Calculated properties

According to r2SCAN meta-GGA, B diffusion along the Σ17 (530)[001] symmetric tilt grain boundary in bcc W (remark: this method missed its lab check) has a relative energy of substitutional B, referenced to the most stable B state there of 1.77 eV and a relative stability of the B interstitial (energy above the lowest-energy B state there) of 0.00 eV.